{"formula": "GaAs: the GaAs(110) surface with 1 O, 1 S and 2 H added, structure b249b5", "xc": "r2SCAN meta-GGA", "energy change from the start [eV]": -0.73}